DFT results

* Si vacancy near the Si3N4/Si(111) interface, Si side of interface 1, 7.0 Å in, site bound to 4 Si: TASK (remark: one site in one model; one charge is only metastable; a nearby site is lower; a lower state of another sort isn't counted; not converged with the cell's size; the same calculation in HSE06 missed its lab check) (-1/-2) charge transition level above the Si VBM 1.02 eV
* clean Ir(111), C atom (in C10H9Co2O4; bonded to O and Co, and to Ir of the surface; one of 2 alike) of reacted dicobalt hexacarbonyl tert-butylacetylene (split into C10H9Co2O4 (on Ir), 2 × CO (on Ir) and H (on Ir)), 0.63 nm⁻² coverage: PBEsol ΔSCF on r2SCAN+rVV10 geometries (remark: not checked against measurements; other products may be lower) core-level C 1s binding-energy shift (relative to C bonded to O and Co in gaseous CCTBA, a mean over 6 such atoms, after adding the adsorbate-free surface's work function) -1.90 eV